Simulation summary

Compound  Symmetry  System  Functional  Remark  Volume [Å³ per atom]
MoNaCsCl6  P312, No. 149  -  SevenNet-0 (machine-learned potential)  doubtful: it relaxed to a cell whose proportions differ from the given one's by over 8%  33.7
Al6Ru3Ti2Hf  Imm2, No. 44  -  PET-OMat-S (machine-learned potential)  -  15.0
Cu3Ag5  P4/mmm, No. 123  under uniaxial strain of +0.75% in the [110] direction  EAM (force field)  -  15.1
Ga5InSb6  P3m1, No. 156  -1% biaxial strain parallel to (10-10)  DFT-r2SCAN  -  29.4
ScMgNO  P4/mmm, No. 123  under 5 GPa pressure  DFT-r2SCAN  -  10.3
CsRbIBr  Imm2  -  DFT-PBEsol  -  47.3
ZrSrAs2O8  C2/m, No. 12  under 12 GPa pressure  BEEF-vdW  -  13.0
ordered Ba0.75Ca0.25Se  P4/mmm, No. 123  -  PET-OMat-S (machine-learned potential)  -  35.0
AlLaTe2  Pm, No. 6  under uniaxial strain of -1.2% in the [001] direction  PET-OMat-S (machine-learned potential)  -  29.4
Sn7Si5C2  R3m  -  SevenNet-l3i5 (machine-learned potential)  doubtful: it relaxed to a cell whose proportions differ from the given one's by over 8%  21.3
Cd4ZnS2Se3  R3m, No. 160  -  PET-MAD-S 1.6 (machine-learned potential)  -  26.2
NbWCN  Pmma, No. 51  -  DFT-r2SCAN  -  10.5
Sn5S2Te3  Cm  -  DFT (LDA)  -  27.5
Mo5W  C2/m, No. 12  -  DFT-PBEsol  -  15.4
double perovskite NbAlSr2O6  -  +0.5% biaxial strain parallel to (110)  DFT-PBEsol  -  11.8
Ti3C  R-3c, No. 167  -  DFT-HSE06  -  14.2